Computed values

[PBEsol ΔSCF on r2SCAN+rVV10 geometries] hydroxylated m-HfO2(-111) with terminal and bridging OH coverages of 2.3 and 2.3 nm⁻², surface O atom (bonded to 2 H and Hf; donating an H bond to O; 0.2 Å above the adsorbate-free surface's top heavy atom) beside intact adsorbed Cr(CO)6, areal coverage of 0.76 per square nanometer (remark: its lab check passed, but had no case like this; a bond of the surface opens): O 1s BE (vs. E_vac of the adsorbate-free surface, one-point calibration to experiment) = 539.36 eV, O 1s binding energy shift relative to the substrate peak = 4.02 eV